crystal & symmetry & case & theory & remark & result \\
\hline
erbium indium sulfide (Er$_3$InS$_6$) & Pnnm & - & HSE06 & 4f levels left out & calculated band-gap energy 1.83 eV \\
GdSI & Pmmn & - & r2SCAN+rVV10 & - & net magnetization 0.00 Bohr magnetons per atom \\
ZrGeTe & P4/nmm & - & rev-vdW-DF2 & - & ΔH$_f$ -0.83 eV atom⁻¹ \\
titanium copper oxide (Ti$_3$Cu$_2$O) & P4$_1$32 & (221) surface & PBEsol & - & E$_{surf}$ 2.10 J/m² \\
Th-Rh-In compound ThRh$_2$In & P6$_3$/mmc & - & r2SCAN & - & average volume per atom 20.3 A^3/atom \\
zirconium gallium carbide (Zr$_2$GaC) & P6$_3$/mmc & isolated Nb solute atom & r2SCAN & - & Nb solution enthalpy -0.61 eV; niobium solution energy E$_{sol}$ at saturation -0.15 eV; relaxation volume of the Nb solute -4.8 Å^3 \\
α-NaVO$_2$(10-1) surface & - & on: anion & r2SCAN+U & - & ΔE_H* (anion site) 0.60 eV \\
mercury bromide (Hg$_5$Br$_2$) & C2/m & - & r2SCAN+rVV10 & - & average volume per atom 28.0 A^3/atom \\